Simulation summary

compound  system  method  remark  mean ICOHP of the intact back bonds to Ga, Zn before the modification (surface O bonded to 1 H of the added atoms) [eV]  mean ICOHP of the intact back bonds to Ga, Zn after the modification (surface O bonded to 1 H of the added atoms) [eV]
a rearranged form of amorphous InGaZnO4 with OH, after adsorbing 3.4 HCl per nm²  1.16 nm² cell  r2SCAN+rVV10  a rebuilt layer, which a real surface needn't reach; from a provisional projection; one patch of a glass that a learned potential made  -5.64  -4.09